Computed values

* Mn₂FeIr₂CoAlGa (space group P-4m2), 2 + 2 superlattice: PBEsol theoretical band-gap energy 0.00 eV